Within DFT-HSE06, BaMgO2 (P4/nmm) (at 12 GPa) is found to have a calculated band gap of 4.29 eV.
rhombohedral ZnCd2CaS4 (R3m, no. 160) (on the lattice of CaCd2ZnSe4) was studied in r2SCAN+rVV10, where its calculated band gap equals 1.54 eV.